First-principles data

Calculations on N_Si at the C-core Lomer edge dislocation in SiC [F-43m, cubic] (Burgers vector 1/2⟨110⟩, line along ⟨110⟩, glide plane (001), core structure: 5/7 ring, one defect per 12.3 Å of line) with HSE06 on r²SCAN geometries (remark: the same calculation in r2SCAN missed its lab check in Si; the crystal between the cell's cores is strongly sheared) yield a binding energy to the dislocation (positive if they attract, charge +1) of 2.51 eV and a binding energy to the dislocation (positive if they attract, charge 0) of 2.62 eV.
With dielectric-dependent r²SCAN hybrid on r²SCAN geometries, we obtain for Cd substituting for Si at the Lomer dislocation in Si [Fd-3m, cubic] (Burgers vector 1/2⟨110⟩, line along ⟨110⟩, glide plane (001), core structure: 5/7 ring, one defect per 15.4 Å of line) (remark: the same calculation in r2SCAN missed its lab check; the crystal between the cell's cores is strongly sheared) a binding energy to the dislocation (positive if they attract, charge -1) of 1.82 eV.